We ran HSE06 on Sr incorporated on the Ag sublattice in AgLaCaTe3 (P2_1/m) and found that its donor level (0/+) above Ev is 1.23 eV and its donor level (0/+) below Ec is 0.03 eV.

When an O-site vacancy in ordered Mg0.125Cd0.875O (P3m1) (on the 1b lattice site, (x, y, z) = (1/3, 2/3, 0.89)) is calculated with DD-RSH-CAM (remark: further charges may be stable), the transition level (0/2+) above Ev is 1.76 eV and the transition level (0/2+) below Ec is 0.45 eV.

We ran HSE06 on Sb on the Te site in rhombohedral antimony telluride (R-3m) (Wyckoff site 6c, atomic coordinates 0, 0, 0.21) and found that its acceptor level (-/0) above Ev is 0.00 eV and its acceptor level (-/0) below Ec is 0.45 eV.

We ran r2SCAN with HSE06 band edges on interstitial vanadium in V2Zn4O9 (P2_1) (remark: further charges may be stable) and found that its double donor level (+/2+) above Ev is 2.62 eV and its double donor level (+/2+) below Ec is 1.38 eV.

When interstitial Ti in ordered inverse spinel zinc orthotitanate is calculated with HSE06, the transition level (3+/4+) above Ev is 2.73 eV and the transition level (3+/4+) below Ec is 1.43 eV.

When F incorporated on the O sublattice in C20H14O2 (P-1) is calculated with r2SCAN+rVV10 with HSE06 band edges (remark: further charges may be stable), the donor level (0/+) above Ev is 1.35 eV and the donor level (0/+) below Ec is 2.22 eV.

When Li incorporated on the Mg sublattice in ordered Mg0.5Cd0.5Te (I-42d) is calculated with r2SCAN+rVV10 with HSE06 band edges (remark: further charges may be stable), the acceptor level (-/0) above Ev is 0.42 eV and the acceptor level (-/0) below Ec is 2.03 eV.

We ran PBE0 on P on Si's site next to Ti on Si's site in β-Si3N4 (P63/m) and found that its donor level (0/+) above Ev is 3.22 eV and its transition level (2-/0) above Ev is 4.77 eV.

We ran HSE06 on F on O's site in Bi12TiO20 (I23) (site 8c at 0.19 0.19 0.19) and found that its transition level (-/+) above Ev is 3.36 eV and its transition level (-/+) below Ec is 0.16 eV.

When Mg incorporated on the Tb sublattice in TbLiSe2 (R-3m) is calculated with HSE06 (remark: further charges may be stable; 4f levels left out), the transition level (-/+) above Ev is 0.23 eV and the transition level (-/+) below Ec is 2.08 eV.

We ran PBE0 on an Al–C defect pair (Al_Hf–C_O) in ordered Hf0.5Zr0.5O2 (Pc) (alloy in an ordered configuration) and found that its transition level (0/3+) above Ev is 3.83 eV and its transition level (3-/0) above Ev is 3.96 eV.

When Al on Mg's site in MgPd2PtO6 (Cmmm) is calculated with r2SCAN with HSE06 band edges, the donor level (0/+) above Ev is 0.47 eV and the donor level (0/+) below Ec is 0.02 eV.